[HSE06] BaSrMnZn₂As₂O₂ in I4mm, No. 107: magnetic moment = 0.55 μB/atom